Computed values

Q: What does rev-vdW-DF2 give for trigonal Sc2Ge2Se5 (P-3m1, #164)?
A: The density is 4.956 g/cm³, the mean distance to the nearest neighbour is 2.717 Å, the lattice constant a is 3.913 Å, the lattice constant c is 15.92 Å and the mean distance from the Se site to its first shell of neighbours is 2.772 Å.

Task: estimate the rigid-ion Morse (force field) result for olivine dimagnesium silicate (uniaxial [100] strain of +1.6%).
Answer: energy relative to the unstrained cell 1.158 meV/atom and uniaxial stress, positive in tension 2.150 GPa

Q: What does GGA-PBEsol give for Ti2SiPb (P-6m2) (-0.5% biaxial strain in the (0001) plane)?
A: The strain normal to the (0001) plane is 0.475 %.

Task: estimate the GGA-PBE result for monoclinic PtNi3 (C2/m, #12) (uniaxial [001] strain of +0.5%).
Answer: longest distance from Ni to its first shell of neighbours 2.630 Å and mean transverse strain -0.151 %

Task: estimate the optB88-vdW+U result for delafossite CuAlO2 (R-3m).
Answer: theoretical band gap 2.50 eV

Task: estimate the GGA-PBEsol result for Ti4Nb4C5 (Cm) (+3.6% biaxial strain in the (001) plane).
Answer: lattice constant a 10.94 Å, lattice constant b 6.372 Å, lattice constant c 6.055 Å, density 6.075 g/cm³, mean distance to the nearest neighbour 2.138 Å and shortest distance from Ti to its first shell of neighbours 2.105 Å

Q: What does AM05 give for a two-dimensional crystal of NiCrS2Br2?
A: The work function is 5.42 eV.

Q: What does GGA-PBE give for cubic IrIn6Si2O8 (Fm-3m, #225)?
A: The lattice constant a is 10.14 Å, the density is 6.778 g/cm³, the mean distance to the nearest neighbour is 1.990 Å, the shortest distance from In to its first shell of neighbours is 2.415 Å and the longest distance from In to its first shell of neighbours is 2.544 Å.

Q: What does PBE+U give for orthorhombic CrV3O6F2 (Amm2, #38)?
A: The lattice constant a is 12.01 Å, the lattice constant b is 6.412 Å and the lattice constant c is 6.880 Å.

Q: What does PET-MAD-S 1.6 (machine-learned potential) give for rhombohedral Rb2Li2AsBr (R3m, #160)?
A: The volume is 38.0 Å³/atom.

In experiments on LiCl (Fm-3m), the bulk modulus is 29.8 GPa.
Q: What does GGA-PBE give for rock-salt LiCl (Fm-3m)?
A: The bulk modulus is 32 GPa.

Task: estimate the optB88-vdW result for rhombohedral Zn2SnGeO6 (R3, #146) (under biaxial strain of -1.2% in the (0001) plane).
Answer: volume 11.0 Å³/atom

Task: estimate the PW91 result for MgCdSSe (P3m1) (-2.4% biaxial strain in the (10-10) plane).
Answer: theoretical smallest direct gap 1.339 eV

Q: What does GGA-PBEsol give for orthorhombic HfZr3O8 (C222, #21)?
A: The mean electron effective mass is 0.61 m_e.

Task: estimate the RPBE result for MnTe (Fm-3m) (+1.5% biaxial strain in the (111) plane) (remark: not the ground state).
Answer: net magnetic moment 2.41 μB/atom

Q: What does PET-OMat-S (machine-learned potential) give for rhombohedral TiNbCo4 (R-3m, #166)?
A: The formation energy is -0.23 eV/atom.